Calculated properties

HO2⁻-induced Si–N scission in Si(CH2SiH3)(OH)2-NHSiH3 (a cluster mimicking SiCN) in aqueous medium via a pathway that preserves the reagent's O–O bond (3 additional explicit H₂O, etchant at 1 mol L⁻¹, associative reaction path) was studied in ωB97M-V/C-PCM//B3LYP-D4 (remark: this method missed its lab check; ωB97M-V's Si-N barriers are far below those from measured etch rates), where its ΔG‡ at 25 °C (maximum rise in G from the reactants or any prior minimum) equals 64.3 kJ/mol and its log10(k_Eyring/s⁻¹) per bond at 25 °C with 1 mol/L etchant equals 1.5. Within binary-encounter-Bethe (BEB) theory on Hartree-Fock orbitals with an ωB97M-V threshold, gaseous AlCpCl (name: chloro(cyclopentadienyl)aluminium) (remark: this method missed its lab check) is found to have a maximum total EI cross section of 16.7 Å². Within HISS, interstitially incorporated H close to where the Al2O3 film meets the 4H-SiC(0001) substrate (depth 5.1 Å into 4H-SiC measured from interface 2, the (000-1) C face of 4H-SiC facing Al2O3, 1 C and 1 Si bonding partners at charge +1, 3 Si at charge -1) (remark: one site in one model; shallow levels aren't counted) is found to have a most stable defect charge state at the valence-band edge of 4H-SiC of 1 e and a stable defect charge in the n-type limit (EF = E_CBM) of 4H-SiC of -1 e. Within PBEsol ΔSCF on HSE06 geometries, an O atom (bonded to 1 Si at 1.62 Å and 1 Hf at 1.94 Å with an angle of 178°; 2.1 Å from the defect's centre; 0.5 Å into the amorphous HfSiO4 from the interface) at an O vacancy (charge 0; 0.4 Å into the amorphous HfSiO4 from the interface) in a stack of HfSiO4-covered Si(001) (remark: atoms' shifts narrowly missed their lab check; one small model of the interface) is found to have a ΔEB(O 1s) relative to the same atom in the defect-free system of -0.44 eV, an initial-state O 1s binding energy shift relative to the same atom in the defect-free structure of -0.33 eV and an O 1s chemical shift due to final-state effects, relative to the same atom in the defect-free system of -0.11 eV. Within HSE06 on r2SCAN geometries, an O atom (neighbours Zn at 1.82 Å (which has 3 O), Ga at 1.87 Å (4 O), Zn at 1.97 Å (4 O); 3.85 Å from the defect) at an O vacancy with one H 2.1 Å away (charge +1; as H on metal; the missing O was bonded to 3 Ga; the metals nearest to the vacant site are Ga at 1.9 Å, Ga at 2.2 Å, Ga at 2.4 Å, Zn at 2.6 Å and Zn at 2.7 Å) in amorphous Ga-Zn oxide (Ga:Zn = 1:2) (remark: such values missed their lab check; a learned potential made the glass) is found to have a C_Q (e²qQ/h) of ¹⁷O of 4.50 MHz and an electric-field-gradient (EFG) asymmetry η of 0.19. Within r2SCAN+rVV10, Ta_3/β-Si3N4(0001) (bare surface) (most stable three-dimensional or standing geometry) (remark: the surface is metastable, as it has a lower form) is found to have a shortest Ta-Ta distance in the cluster of 2.53 Å, a min. distance to a surface nitrogen atom of 1.88 Å, a cluster charge by Bader (QTAIM) partitioning of 2.44 e, a ms of the cluster (Hirshfeld, net) of 1.0 μB and a cluster/support interaction energy with the isolated cluster kept at its adsorbed geometry (positive for attraction) of 11.49 eV. the reaction SiH3N(CH3)2* → N(CH3)2* + SiH3* on Si-terminated CoSi2(111) precovered with 6.3 CH2CHCH2 per nm² (1.12 nm² surface supercell) was studied in optB88-vdW//rev-vdW-DF2 (remark: the same calculation in rev-vdW-DF2 missed its lab check on clean surfaces' barriers; the barrier may be too high, as the path starts above the reactants' lowest state; the surface itself rearranges; the layer rearranges into a higher form than its reference, and a lower one may exist; the search may have missed a lower arrangement of the layer; the barrier may be too low, as DFT didn't follow the whole path; a lower path may have been missed), where its transition-state energy relative to the gas-phase reactant equals 6.39 eV. Within optB86b-vdW on r2SCAN geometries, Os migration by the vacancy mechanism in WSi2 in I4/mmm (on W's site, paired with a vacancy of W) (remark: the same calculation in r2SCAN missed its lab check; may not be converged with the cell's size; an upper bound) is found to have an activation energy of diffusion at a fixed vacancy concentration of 6.24 eV. Within finite-field PBEsol, those unreacted O-H bonds that were held in place (5 per cell) around the step O-H* + Ru(EtCp)(dmpd) → O-Ru(EtCp)* + Hdmpd (dmpd = 2,4-dimethylpentadienyl) on α-cristobalite SiO2(101) with 4.9 single silanols per nm² (1.6 nm² cell) (remark: not checked against measurements; each bond is taken as a local mode) is found to have a combined infrared band strength of their stretches prior to the step, for polarisation normal to the surface of 35 km/mol. an excess chlorine atom in a-W2N (averaged over cells) was studied in r2SCAN on a learned potential's geometries (remark: a learned potential made the glass; too high, as those sites weren't relaxed in DFT), where its median ΔE of the other sites relative to the lowest-energy site equals 3.62 eV. germanium-doped P6₃mc InN with 2.78% substitution on the indium sublattice (8.9×10²⁰ dopant atoms/cm³) (periodically doped with neutral impurities, r2SCAN cell parameters from before doping, excluding SOC) was studied in LAK on r2SCAN geometries (remark: not checked against measurements), where its height of the Fermi level above the conduction band bottom for rigid-band doping of the pure crystal to the same free-electron density equals 1.516 eV and its N(EF) of the undoped host with rigid bands filled to the same electron concentration equals 1.6e+21 per eV per cm³. Si on Hf's site next to Zr on Hf's site in HfO2 in Pca21 (charge -1, spin 1/2, about C1 symmetry, nucleus: Si with 3 O at 1.68 to 1.71 Å, part of the defect and with the most spin) was studied in HSE06 (remark: the electron may be partly the host's own; the isotropic part lacks core polarization), where its smallest-magnitude principal value of the ²⁹Si hyperfine tensor equals -1714 MHz, its ²⁹Si hyperfine parameter A2 (principal values ordered by magnitude) equals -1715 MHz and its silicon-29 hyperfine interaction along the principal axis of strongest coupling equals -1889 MHz. A P dopant on a Si site neighboring a Mg dopant on a Si site in 4H-SiC (4H polytype, charge +1, spin 1, on the quasi-cubic site of Si and the quasi-cubic site of Si, about C1 symmetry, nucleus: Mg with 4 C at 2.08 to 2.15 Å, part of the defect, 2.15 Å from the atom with the most spin) was studied in HSE06 (remark: the isotropic part lacks core polarization), where its ²⁵Mg HFC principal component Aii (smallest in magnitude) equals 5.61 MHz, its magnesium-25 hyperfine interaction along the principal axis of second-strongest coupling equals 6.03 MHz and its magnesium-25 hyperfine interaction along the principal axis of strongest coupling equals 11.3 MHz. Within harmonic transition-state theory on RPBE//rev-vdW-DF2, the reaction Al(CH3)3Cl* → Al(CH3)2Cl* + CH3* on Ni(111) (remark: a bond is so stretched that an adsorbate may be little more than its pieces; a pose with a barely broken bond is lower; only an estimate, as no saddle converged) is found to have a log10 kb (s⁻¹ per site, unit coverages) at 300 °C of 7.7. wurtzite GaN with Mg on 16.7% of the cation sites and Hf on 16.7% of the cation sites ((0001) film at -2% biaxial strain, one quasi-random Ga32Mg8Hf8N48 cell, lowest unconstrained path found for polarization reversal in 48 formula units) was studied in r2SCAN+rVV10, where its volume per cation site at the transition state equals 24.23 Å³, its lattice parameter ratio c/a of the transition-state structure equals 1.688 and its calculated VBM–CBM gap (at the transition state) equals 2.03 eV. wurtzite GaN alloyed with Be and Hf at 12.5% and 12.5% of the cation sites, respectively (zero external stress, single Ga36Be6Hf6N48 SQS cell, concerted ferroelectric switching via layered hexagonal geometry) was studied in HSE06 on r2SCAN+rVV10 geometries, where its calculated VBM–CBM gap (at the transition state) equals 2.22 eV. A Cr dopant on a Zr site in ZrC in Fm-3m, #225 (rich limits from the elemental reference phases or the onset of spontaneous vacancy formation, neglecting secondary compound phases) was studied in optB86b-vdW on r2SCAN geometries (remark: not checked against measurements), where its dissolution energy of Cr from bulk Cr (Zr-rich) equals 2.78 eV and its dissolution energy of Cr from bulk Cr (C-rich) equals 1.59 eV. thermal ALD of MoSi2 on Si-terminated hexagonal MoSi2(10-11) from Mo(N(CH3)2)4, then SiH4, then H2 (doses: 10 Pa for 2 s then 100 Pa for 10 s then 100 Pa for 10 s, with 5 s purges) was studied in a mean-field microkinetic model on rev-vdW-DF2 (worse than guessing on published processes) (remark: this model missed its lab check; growth from the precursor alone may be false; the model has no sink for the precursor's carbon, so any that stays limits growth; saturation is unsure, as dense layers rebuild the surface; unlimited, CVD-like growth from an endless supply of gas, off the film's composition, with solid MoC favoured), where its net number of Mo atoms deposited per unit area per cycle at 100 °C equals 7.9 atoms/nm² and its net number of Si atoms deposited per unit area per cycle at 100 °C equals 5.5 atoms/nm². (CH3)2NNH2(ads) → N(CH3)2(ads) + NH2(ads) on Cp-precovered Mo(110) (2.3 (Cp) per nm²) (1.75 nm² surface supercell) was studied in harmonic transition-state theory on RPBE//rev-vdW-DF2 (remark: may be too fast, as any rise to the separated fragments isn't counted; the reactant is unbound in this method, so this means little), where its 200 °C forward rate constant, log10(k/s⁻¹) equals 10.5, its 300 °C forward rate constant, log10(k/s⁻¹) equals 11.0 and its 400 °C forward rate constant, log10(k/s⁻¹) equals 11.4. Within HSE06, an O atom (bonded to 2 Si at 1.63 to 1.64 Å with an angle of 166°; 2.8 Å from the defect's centre; 2.8 Å into the amorphous SiO2 from the Si/SiO2 interface at the channel's upper face) at interstitial H (charge 0; spin moment 1 μB; 1.3 Å into the amorphous SiO2 from the Si/SiO2 interface at the channel's upper face) in a stack of ZrO2/SiO2/Si(001) (remark: one small model of the interface) is found to have a net charge on O from ground-state IAO population analysis of -0.92 e. Within HSE06 ΔSCF on r2SCAN geometries, an In atom (neighbours O at 2.04, 2.07, 2.12, 2.28 and 2.45 Å; nearest metal In at 3.19 Å; 2.77 Å from the defect) at interstitial H (charge +1; as a hydroxyl; nearest metals Zn at 2.5 Å, Zn at 2.6 Å, In at 2.8 Å, In at 2.8 Å and In at 3.2 Å) in amorphous In-Ga-Zn oxide (In:Ga:Zn = 2:1:2) (remark: not checked against measurements; a learned potential made the glass; includes a lasting rearrangement of the glass; without the cell's charged background, about 0.2 eV higher per unit of positive charge) is found to have an In 3d core-level shift (CLS) from the mean In binding energy in the pristine film of 0.69 eV. Within r2SCAN with half a core hole, an O atom (of a hydroxyl; neighbours Zn at 2.02 Å (which has 4 O), In at 2.12 Å (5 O); H at 0.978 Å; 0.98 Å from the defect) at interstitial H (charge +1; as a hydroxyl; nearest metals Zn at 2.4 Å, In at 2.4 Å, Zn at 2.6 Å, Ga at 2.7 Å and Zn at 2.9 Å) in amorphous In-Ga-Zn oxide (In:Ga:Zn = 2:2:1) (1 eV broadening, energy scale calibrated to ZnO's measured peak) (remark: such values missed their lab check; a learned potential made the glass) is found to have a photon energy at which the O K-edge absorption cross section first reaches 0.25 Mb of 532.88 eV, a center of mass of the O K-edge XAS spectrum between 528 and 548 eV of 539.79 eV, an O K-edge NEXAFS peak position (1st of 2) of 539.2 eV and an energy position of oxygen K-edge XANES peak 2 of 2 of 544.7 eV. the gas-phase dissociative ionization e⁻ + NiF(iPr-amd) → Ni(iPr-amd)⁺ + F + 2 e⁻ (iPr-amd: N,N'-diisopropylacetamidinato) was studied in r2SCAN-D4//ωB97X-D3(BJ) (remark: not checked against measurements), where its thermochemical threshold at 0 K equals 11.23 eV. Within optB88-vdW//rev-vdW-DF2, the reaction Rh(C2H4)2(acac)* + O* → Rh(CH3C(O)CHC(CH2)O)(C2H4)2* + OH* on Rh(100) (acac: acetylacetonate) (remark: the same calculation in rev-vdW-DF2 missed its lab check) is found to have an activation energy Ea (reference: reactants adsorbed separately) of 1.00 eV. Within r2SCAN+rVV10, interstitial Ru in B1 PbS (remark: the spin is unsure; a lower state may be missing) is found to have a number of unpaired electrons in the +3 charge state of 1 and a μ_Ru in the PAW sphere at defect charge state q = +3 of 0.65 μB. A Ga atom (bonded to 5 O at 1.89 to 2.07 Å) in amorphous ternary oxide containing gallium and zinc in a mole ratio of 2 to 1 (defect-free, melt-quenched sample 5) was studied in LAK on r2SCAN geometries (remark: such values missed their lab check; a learned potential made the glass), where its ⁷¹Ga quadrupolar coupling constant C_Q equals 8.9 MHz. Within ωB97M-V//r2SCAN+rVV10, the reaction O-H* + InBr3 → O-InBr2* + HBr (first ligand exchange) on hydroxylated bixbyite In2O3(111) surface with a bridging OH density of 3.4 nm⁻² (surface cell area 1.78 nm²) (remark: r2SCAN+rVV10 missed its lab check on barriers; the saddle may be that of another motion) is found to have a surface reaction barrier from the adsorbed reactant, E_act of 2.05 eV, a ΔE‡ measured from the infinitely separated reactants of -0.53 eV, a ΔE‡_rev (referenced to an intermediate) of 0.42 eV and an overall energy barrier including desorption (largest rise from any state to a later one) of 2.34 eV. amorphous Ta60Si15C25 (a-Ta60Si15C25) (liquid-quenched, without atomic vibrations) was studied in r2SCAN + Kubo-Greenwood on PBEsol geometries (remark: this method missed its lab check on glasses; some light atoms bonded to each other; a learned potential made the glass), where its residual (temperature-independent) part of the resistivity equals 187 μΩ cm. Within r2SCAN on HSE06 geometries, a Ca dopant on a Ga site neighboring an Al dopant on a Ga site in β-Ga2O3 in C2/m, #12 (charge 0, spin 1/2, on the Ga site with 6 O at a mean 2.00 Å and the Ga site with 6 O at a mean 2.00 Å, about C1 symmetry, nucleus: O with 3 Ga at 1.84 to 1.96 Å, 2.89 Å from the atom with the most spin) (remark: in a test radical the isotropic part was over 25% off the all-electron value) is found to have an isotropic ¹⁷O HFCC of -11.5 MHz and an anisotropic ¹⁷O hyperfine coupling constant b (A∥ = a + 2b) of -10.9 MHz. An Y dopant on an Al site neighboring a Si dopant on an Al site in alpha-Al2O3 in R-3c, #167 (charge 0, spin 1/2, about C3 symmetry, nucleus: Al with 6 O at 1.79 to 2.00 Å, 3.76 Å from the atom with the most spin, mean of 3 alike) was studied in r2SCAN on HSE06 geometries (remark: this charge is never the stable one), where its quadrupole coupling constant CQ(²⁷Al) equals -5.26 MHz and its Voronoi atomic spin population ρ equals 0.004 electrons. monoclinic (P21/c) Hf0.5Zr0.5O2 with Gd on 12.5% of the cation sites and compensating vacancies on 3.12% of the O sites (clamped to the polar phase's (001) plane at +2% biaxial strain, in its own lowest orientation, one quasi-random Hf14Zr14Gd4O62 cell) was studied in HSE06 on r2SCAN+rVV10 geometries (remark: not checked against measurements), where its energy referenced to the polar Pca21 film equals -62.2 meV per formula unit. Within rev-vdW-DF2, CH3C* on Al-terminated NiAl(100) (remark: some starts fell apart, so it may be short-lived) is found to have a nearest surface Al distance from adsorbate C of 2.16 Å, a carbon–carbon bond length in the adsorbate of 1.54 Å and a C-H bond length of the adsorbed species of 1.10 Å.